Calculated properties

1. gaseous AlH3(C2H4)⁺, doublet, rearranged, cation of: (ethylene)trihydridoaluminium: ωB97X-D3(BJ) closest Al-H distance 1.582 Å, closest Al-C distance 2.492 Å
2. gaseous AlH3(NHMe2)⁺, doublet, cation of: (dimethylamine)trihydridoaluminium: ωB97X-D3(BJ) min. Al-H distance (centre to ligand) 1.555 Å, maximum Al–H distance (central atom to ligand) 1.675 Å, internuclear separation R(Al–N) 1.944 Å, smallest H–Al–H valence angle 54 deg, max. bond angle H-Al-H 131 deg, narrowest H–Al–N angle 107 deg
3. gaseous AlH3(CO)⁺, doublet, in loosely held pieces, cation of: carbonyltrihydridoaluminium: ωB97X-D3(BJ) closest Al-H distance 1.565 Å, internuclear separation R(Al–C) 2.214 Å
4. gaseous AlH2(CF3)⁺, doublet, rearranged, cation of: dihydrido(trifluoromethyl)aluminium: ωB97X-D3(BJ) closest Al-H distance 1.546 Å, internuclear separation R(Al–C) 3.112 Å
5. gaseous AlH3(OH2)⁺, doublet, cation of: aquatrihydridoaluminium: ωB97X-D3(BJ) min. Al-H distance (centre to ligand) 1.547 Å, maximum Al–H distance (central atom to ligand) 1.669 Å, internuclear separation R(Al–O) 1.886 Å, smallest H–Al–H valence angle 58 deg, max. bond angle H-Al-H 137 deg, narrowest H–Al–O angle 104 deg